{"compound": "InNaO", "space_group": "P4/mmm", "method": "PBEsol+SOC", "remark": "doubtful", "Fermi velocity averaged over the Fermi surface [10⁵ m/s]": 5.863}
{"compound": "HgCdSTe", "space_group": "R3m", "method": "PET-OMAD-S (machine-learned potential)", "mean atomic volume [A^3/atom]": 29.5}
{"compound": "CrZrCN", "space_group": "Cm", "method": "MACE-MPA-0 (machine-learned potential)", "shear modulus (VRH average) [GPa]": 104.5, "E_VRH [GPa]": 268.3, "highest zone-center phonon frequency of the computed cell [1/cm]": 509.7, "Poisson's ratio from the Hill-averaged bulk and shear moduli": 0.283, "longitudinal sound velocity v_l (polycrystalline) [km s⁻¹]": 7.124, "aggregate shear-wave velocity V_S [km s⁻¹]": 3.917}
{"compound": "CdHg2Zn5S8", "space_group": "Pm", "method": "PET-OMat-S (machine-learned potential)", "mean atomic volume [A^3/atom]": 22.5}
{"compound": "Sc3InAl3N7", "space_group": "I4mm", "method": "PBE", "remark": "doubtful: it includes the strain energy of another functional's geometry", "formation energy per atom [eV atom⁻¹]": -1.36}
{"compound": "Y2InGaO6", "space_group": "P-6m2", "system": "+3% (0001) biaxial strain, out-of-plane dimension fixed", "method": "PET-OMAD-S (machine-learned potential)", "strain energy [meV/atom]": 24.37, "mean in-plane stress σ_∥ (positive = tensile) [GPa]": 9.159}
{"compound": "SnNiTe2", "space_group": "R-3m", "method": "PET-OMat-S (machine-learned potential)", "shear modulus (VRH average) [GPa]": 22.76, "E_VRH [GPa]": 60.54, "elastic stiffness constant C11 [GPa]": 96.23, "elastic stiffness constant C12 [GPa]": 35.04, "elastic stiffness constant C13 [GPa]": 50.41, "elastic stiffness constant C33 [GPa]": 71.11}
{"compound": "TaNi9Al2", "space_group": "P4/mmm", "method": "PBE", "formation energy per atom [eV atom⁻¹]": -0.44}
{"compound": "NaMgAlSe3", "space_group": "C2/c", "method": "r2SCAN", "calculated direct gap E_g,dir [eV]": 1.925}
{"compound": "Lu4Mn3O10", "space_group": "I4/mmm", "method": "PBE+U", "formation energy per atom [eV atom⁻¹]": -2.81}
{"compound": "Nb2SSe3", "space_group": "P3m1", "method": "PBE", "remark": "doubtful: it includes the strain energy of another functional's geometry", "formation energy per atom [eV atom⁻¹]": -0.89}
{"compound": "Ge3Si7", "space_group": "Cm", "method": "PBE", "shortest Si–neighbor distance in the first coordination shell [angstrom]": 2.369, "distance from Si to its farthest first-shell neighbor [angstrom]": 2.434}